Simulation summary

DFT-r2SCAN gives tetragonal Al1 F4 Li1 [I-4] an optical permittivity ε$_{opt}$ of 1.45.

DFT-r2SCAN predicts that rhombohedral Bi1 Rb1 Te2 [R-3m] has an optical permittivity ε$_{opt}$ of 9.95.

DFT-r2SCAN predicts that trigonal O6 Sc2 U1 [P-31m] has an optical permittivity ε$_{opt}$ of 5.32, a wavenumber of the softest optical phonon of 129 cm-1, a highest optical phonon frequency for q → 0 including the nonanalytic term of 745 cm-1, a greatest of the three principal refractive indices of 2.31 and a largest principal value of Z*(Sc) of 4.69 e.

DFT-r2SCAN gives pyrochlore Sm$_{2}$Zr$_{2}$O$_{7}$ an optical permittivity ε$_{opt}$ of 4.43, a lowest optical phonon frequency at Γ of 42 cm-1, a highest optical phonon frequency for q → 0 including the nonanalytic term of 763 cm-1 and a mean polar phonon frequency of 136 cm-1.

DFT-r2SCAN gives monoclinic Ge1 O6 Si2 [C2] an optical permittivity ε$_{opt}$ of 2.54, a lowest optical phonon frequency at Γ of 128 cm-1, a highest optical phonon frequency for q → 0 including the nonanalytic term of 1198 cm-1 and a mean polar phonon frequency of 379 cm-1.

DFT-r2SCAN gives rhombohedral Ge1 Pb1 Se2 [R3m] an optical permittivity ε$_{opt}$ of 23.00.

DFT-r2SCAN gives cubic F6 Rb2 Si1 [Fm-3m] an optical permittivity ε$_{opt}$ of 1.92.

DFT-r2SCAN gives La2MgZrO6 [P21/m] an optical permittivity ε$_{opt}$ of 4.38, a lowest optical phonon frequency at Γ of 90 cm-1, a highest optical phonon frequency for q → 0 including the nonanalytic term of 723 cm-1 and a mean polar phonon frequency of 173 cm-1.

DFT-r2SCAN predicts that monoclinic As1 Cs1 O4 Pb1 [C2] has an optical permittivity ε$_{opt}$ of 2.91, a lowest optical phonon frequency at Γ of -37 cm-1 and a highest optical phonon frequency for q → 0 including the nonanalytic term of 841 cm-1.

DFT-r2SCAN gives triclinic Cl6 I1 Li3 [P-1] an optical permittivity ε$_{opt}$ of 3.20.

DFT-r2SCAN predicts that rhombohedral K1 Pb2 Sb1 Te4 [R-3m] has an optical permittivity ε$_{opt}$ of 15.85.

DFT-r2SCAN gives RbNbB2O6 [Pmn21] an optical permittivity ε$_{opt}$ of 3.16, a lowest optical phonon frequency at Γ of 13 cm-1 and a highest optical phonon frequency for q → 0 including the nonanalytic term of 1535 cm-1.

DFT-r2SCAN predicts that tetragonal Be3 Te4 Zn1 [P-4m2] has an optical permittivity ε$_{opt}$ of 7.12, a lowest optical phonon frequency at Γ of 61 cm-1, a highest optical phonon frequency for q → 0 including the nonanalytic term of 513 cm-1 and an inverse effective dielectric constant (1/ε$_{∞}$ − 1/ε_0) of 0.0271.

DFT-r2SCAN gives tetragonal Pb1 S3 [P-42$_{1}$m] an optical permittivity ε$_{opt}$ of 10.83.

DFT-r2SCAN gives tetragonal Mo1 O8 Si1 Sm2 [I-4] an optical permittivity ε$_{opt}$ of 4.29, a wavenumber of the softest optical phonon of 80 cm-1, a highest optical phonon frequency for q → 0 including the nonanalytic term of 942 cm-1 and a wavenumber span over which the real part of the dielectric function ε$_{1}$ is negative, within 770 to 1250 cm⁻¹ of 104 cm-1.

DFT-r2SCAN predicts that NaAlBr4 [Cmcm] has an optical permittivity ε$_{opt}$ of 2.73.

DFT-r2SCAN gives NaLaO2 [R-3m] an optical permittivity ε$_{opt}$ of 3.60.

DFT-r2SCAN predicts that rhombohedral Ag1 Br2 K1 [R-3m] has an optical permittivity ε$_{opt}$ of 3.39, a wavenumber of the softest optical phonon of 62 cm-1, a highest optical phonon frequency for q → 0 including the nonanalytic term of 172 cm-1 and a frequency ω for in-phase motion of silver and its periodic copies of 60 cm-1.

DFT-r2SCAN gives rhombohedral Br3 Rb1 [R-3m] an optical permittivity ε$_{opt}$ of 3.55, a lowest optical phonon frequency at Γ of 50 cm-1 and a highest optical phonon frequency for q → 0 including the nonanalytic term of 235 cm-1.

DFT-r2SCAN predicts that LiGeBr3 [R-3] has an optical permittivity ε$_{opt}$ of 4.54.

DFT-r2SCAN predicts that trigonal Br2 Ge3 I2 Te1 [P-3m1] has an optical permittivity ε$_{opt}$ of 9.72.

DFT-r2SCAN gives monoclinic C4 Cl2 Hg2 N4 Zn3 [Cm] an optical permittivity ε$_{opt}$ of 3.01.

DFT-r2SCAN gives Ba2PN3 [Cmcm] an optical permittivity ε$_{opt}$ of 5.45, a lowest optical phonon frequency at Γ of 67 cm-1, a highest optical phonon frequency for q → 0 including the nonanalytic term of 1026 cm-1 and a mean polar phonon frequency of 186 cm-1.

DFT-r2SCAN gives triclinic Na3 Nb1 O4 [P1] an optical permittivity ε$_{opt}$ of 3.02, a wavenumber of the softest optical phonon of 80 cm-1, a highest optical phonon frequency for q → 0 including the nonanalytic term of 805 cm-1 and an inverse effective dielectric constant (1/ε$_{∞}$ − 1/ε_0) of 0.233.

DFT-r2SCAN predicts that trigonal Ge2 Li2 Mg5 Te8 [P-3m1] has an optical permittivity ε$_{opt}$ of 10.59.

DFT-r2SCAN gives ScAlCO [P63mc] an optical permittivity ε$_{opt}$ of 7.02, a wavenumber of the softest optical phonon of 128 cm-1, a highest optical phonon frequency for q → 0 including the nonanalytic term of 827 cm-1, a greatest of the three principal refractive indices of 2.78 and a largest principal value of Z*(Sc) of 4.06 e.

DFT-r2SCAN gives monoclinic Na1 P2 Sb1 Se6 [P2$_{1}$] an optical permittivity ε$_{opt}$ of 6.93, a lowest optical phonon frequency at Γ of 27 cm-1 and a highest optical phonon frequency for q → 0 including the nonanalytic term of 525 cm-1.

DFT-r2SCAN predicts that trigonal Br2 Pb2 Se1 [P-3m1] has an optical permittivity ε$_{opt}$ of 6.83.

DFT-r2SCAN predicts that orthorhombic Br2 Cd3 I4 [Pmmn] has an optical permittivity ε$_{opt}$ of 4.51.

DFT-r2SCAN gives monoclinic Bi1 F7 Ra2 [Cm] an optical permittivity ε$_{opt}$ of 2.58, a lowest optical phonon frequency at Γ of 38 cm-1, a highest optical phonon frequency for q → 0 including the nonanalytic term of 473 cm-1 and a mean polar phonon frequency of 112 cm-1.

DFT-r2SCAN gives tetragonal F4 Hg1 Rb2 [I4/mmm] an optical permittivity ε$_{opt}$ of 2.39.

DFT (LDA) gives hexagonal Mo1 S2 [P6$_{3}$/mmc] an optical permittivity ε$_{opt}$ of 12.74, a lowest optical phonon frequency at Γ of 35 cm-1, a highest optical phonon frequency for q → 0 including the nonanalytic term of 475 cm-1, an average Mo BEC of -1.05 e and a greatest of the three principal refractive indices of 3.93. When it is measured, the electronic permittivity is 6.25 (2H, single crystal, along c, 298 K, infrared reflectance).